We ran hybrid DFT (HSE06) on the (100) surface of Ag7Al (space group I4/mmm) (10.1 Å film) (remark: doubtful: it includes the strain energy of another functional's geometry) and found that its surface formation energy is 0.94 J m-2.

When hexagonal BaAuO2 (space group No. 194) is calculated with r2SCAN+D3(BJ), the formation energy is -1.48 eV/atom.

We ran optB88-vdW on V substituting for Ti in CsNaTiO3 (space group Cmcm) (1 in 8) and found that its total magnetic moment per cell is 1 μB and its max. atomic spin moment m_s is 0.918 μB.

We ran DFT (r2SCAN) on Cd substituting for Mg in MgRh2Al (space group P4/mmm) (1 in 8) and found that its unit-cell parameter a is 3.015 Å, its c-axis lattice parameter is 6.170 Å, its average bond length at the dopant site (14 nearest neighbors) is 2.858 Å and its change in cell volume per atom is 0.843 %.

When CuAl2-type Fe2B (101) (4.8-Å-thick slab) is calculated with DFT (PBEsol), the average distance from each atom to its closest neighbor is 2.049 Å, the height difference between the highest and lowest nuclei in the film is 3.590 Å and the smallest interatomic separation is 1.987 Å.

When Sc substituting for Ca in SrCaGaSi (space group Amm2) (1 in 7) is calculated with DFT (r2SCAN), the unit-cell parameter a is 4.134 Å, the b is 4.534 Å, the c-axis lattice parameter is 11.47 Å, the average bond length at the dopant site (7 nearest neighbors) is 3.075 Å and the change in cell volume per atom is -1.536 %.

We ran SCAN+rVV10 on the point defect V_Cd (q = 0) (site 2 of 2) in rhombohedral Cd2HgSe3 (space group No. 146) (24-atom supercell) (remark: doubtful: the moment doesn't fit the electron count, so bands are partly filled on this k-mesh) and found that its total magnetic moment per cell is 1.337 μB and its max. atomic spin moment m_s is 0.159 μB.

When the point defect H_i (q = 0) in triclinic ScAgH4Cr2O10 (space group No. 2) (36-atom supercell) is calculated with hybrid DFT (HSE06), the calculated occupied-unoccupied gap is 2.605 eV and the total magnetic moment per cell is 1 μB.